First-principles data

Calculations on a film of tetragonal MgF2(101) on tetragonal GeO2(100) with r2SCAN+rVV10 yield an interface separation energy of 1.86 J m⁻², a minimum interfacial distance of 1.99 Å and an interface dipole potential of -1.72 eV. Calculations on a film of rhombohedral RbPrSe2(0001) on rhombohedral BiI3(0001) with r2SCAN+rVV10 yield an interface separation energy of 0.201 J m⁻², a minimum interfacial distance of 3.75 Å and an interface dipole potential of -1.75 eV. With r2SCAN+rVV10, we obtain for a film of orthorhombic CsCuO(100) on rhombohedral CsGeI3(11-20) an interface separation energy of 0.200 J m⁻², a minimum interfacial distance of 3.21 Å and an interface dipole potential of -1.41 eV. With r2SCAN+rVV10, we obtain for Imm2 Cu2SnTe3(101) on P63/mmc C(0001) an interface separation energy of 0.216 J m⁻², a minimum interfacial distance of 3.56 Å and a CPD of 0.0881 eV. With r2SCAN+rVV10, we obtain for the NbSe2Br2 homobilayer (parent space group 12) (remark: this method failed a lab check: work of separation) a separation work of 0.234 J m⁻². With r2SCAN+rVV10, we obtain for a film of hexagonal MgB2(10-11) on orthorhombic PdSe2(001) (remark: this method failed a lab check: work of separation) an interface separation energy of 1.33 J m⁻². With r2SCAN+rVV10, we obtain for Pca21 ZrO2(100) on Pmc21 ScAlN2(010) [wurtzite (10-10)] an interface separation energy of 1.99 J m⁻², a minimum interfacial distance of 2.06 Å and an interface dipole potential of 1.83 eV. With r2SCAN+rVV10, we obtain for I41/amd Sn(100) on P6/mmm LaCu2(10-11), fit 2 an interface separation energy of 1.96 J m⁻², a minimum interfacial distance of 2.56 Å and a CPD of 0.982 eV. With r2SCAN+rVV10, we obtain for a film of cubic PrB6(111) on cubic TiN(100) an interface separation energy of 1.16 J m⁻², a minimum interfacial distance of 1.60 Å and a CPD of 1.21 eV. Calculations on P42/mnm GeO2(110) on F-43m InP(110) with r2SCAN+rVV10 yield an interface separation energy of 0.694 J m⁻², a minimum interfacial distance of 1.70 Å and an interface dipole potential of 1.70 eV. With r2SCAN+rVV10, we obtain for a film of monoclinic CuAl(001) on cubic Ag2O(110) (remark: this method failed a lab check: work of separation) an interface separation energy of 3.04 J m⁻². Calculations on a film of orthorhombic Sc2S3(001) on cubic Ar(110) with r2SCAN+rVV10 yield an interface separation energy of 0.237 J m⁻², a minimum interfacial distance of 3.04 Å and an interface dipole potential of 0.726 eV. With r2SCAN+rVV10, we obtain for a film of cubic ZrO2(111) on orthorhombic PtF4(100) an interface separation energy of 1.45 J m⁻², a minimum interfacial distance of 1.99 Å and an interface dipole potential of -3.64 eV. With r2SCAN+rVV10, we obtain for Fm-3m Al(111) on I4/mcm Ta5Si3(101) an interface separation energy of 3.06 J m⁻², a minimum interfacial distance of 2.62 Å and a CPD of -0.0962 eV. With r2SCAN+rVV10, we obtain for P-3m1 Ti2O(01-11) on P63/mmc Hf(0001) an interface separation energy of 3.53 J m⁻², a minimum interfacial distance of 2.35 Å and a CPD of -1.01 eV. With r2SCAN+rVV10, we obtain for a film of bcc Li(110) on hexagonal TaB2(10-11), coincidence cell 2 an interface separation energy of 2.14 J m⁻², a minimum interfacial distance of 2.22 Å and a CPD of -1.26 eV. Calculations on a film of tetragonal Sr3SiO5(110) on perovskite YScO3(110) with r2SCAN+rVV10 yield an interface separation energy of 1.62 J m⁻², a minimum interfacial distance of 2.04 Å and an interface dipole potential of -1.34 eV. Calculations on Fm-3m LaP(100) on Pm-3m BaSnO3(100), fit 3 with r2SCAN+rVV10 yield an interface separation energy of 1.20 J m⁻², a minimum interfacial distance of 2.44 Å and an interface dipole potential of -0.372 eV. Calculations on a film of fcc Ag(100) on hexagonal LiO(10-12), coincidence cell 2 with r2SCAN+rVV10 (remark: this method failed a lab check: work of separation) yield an interface separation energy of 1.58 J m⁻². Calculations on a film of MAX-phase Zr2InN(0001) on cubic LaRu2(111) with r2SCAN+rVV10 yield an interface separation energy of 3.38 J m⁻², a minimum interfacial distance of 2.63 Å and a CPD of 2.61 eV. Calculations on a film of cubic CuI(110) on double perovskite Ca3WO6(001) with r2SCAN+rVV10 yield an interface separation energy of 0.735 J m⁻², a minimum interfacial distance of 1.84 Å and an interface dipole potential of 1.57 eV. Calculations on a film of tetragonal Ta2Si(112) on cubic YPd3(111) with r2SCAN+rVV10 yield an interface separation energy of 3.59 J m⁻², a minimum interfacial distance of 2.49 Å and a CPD of -0.0281 eV. With r2SCAN+rVV10, we obtain for a film of MoSi2-type TaNi2(110) on fcc Cu(111) an interface separation energy of 4.15 J m⁻², a minimum interfacial distance of 2.59 Å and a CPD of -0.0474 eV. Calculations on Pd(001) on YF3(010) (β-YF3 structure) with r2SCAN+rVV10 (remark: this method failed a lab check: a work of adhesion's change between two substrates) yield a work of interfacial separation per unit area of 0.520 J m⁻², a work of adhesion Wad (at most 2γ_metal) of 0.520 J m⁻² and a wetting angle θ of 139 degrees. Calculations on a film of perovskite KMgH3(110) on rock-salt KH(110), coincidence cell 2 with r2SCAN+rVV10 yield an interface separation energy of 0.611 J m⁻², a minimum interfacial distance of 2.61 Å and an interface dipole potential of 0.875 eV. With r2SCAN+rVV10, we obtain for a film of tetragonal CuAlSe2(110) on cubic LuNiSb(110) an interface separation energy of 1.24 J m⁻², a minimum interfacial distance of 2.35 Å and an interface dipole potential of 0.983 eV. Calculations on a film of orthorhombic Nb2C(100) on orthorhombic TiSi(110) with r2SCAN+rVV10 yield an interface separation energy of 3.28 J m⁻², a minimum interfacial distance of 2.09 Å and a CPD of -0.482 eV. Calculations on a film of trigonal ZrSe2(0001) on cubic BP(111)B with r2SCAN+rVV10 yield an interface separation energy of 0.443 J m⁻², a minimum interfacial distance of 2.10 Å and an interface dipole potential of 0.0847 eV. Calculations on P63/mmc GaS(0001) on Pnnm CaBr2(100) with r2SCAN+rVV10 yield an interface separation energy of 0.110 J m⁻², a minimum interfacial distance of 3.62 Å and an interface dipole potential of -0.0946 eV. Calculations on a film of tetragonal LuPO4(100) on monoclinic Y2GeO5(20-1) with r2SCAN+rVV10 yield an interface separation energy of 1.11 J m⁻², a minimum interfacial distance of 2.08 Å and an interface dipole potential of 0.585 eV. With r2SCAN+rVV10, we obtain for a film of orthorhombic ZrGeTe4(010) on cubic Ge(110) an interface separation energy of 0.621 J m⁻², a minimum interfacial distance of 2.74 Å and an interface dipole potential of -0.333 eV. Calculations on R32 Ni3Se2(10-11) on I4/mmm Ca4Bi2O(001) with r2SCAN+rVV10 (remark: this method failed a lab check: work of separation) yield an interface separation energy of 0.771 J m⁻².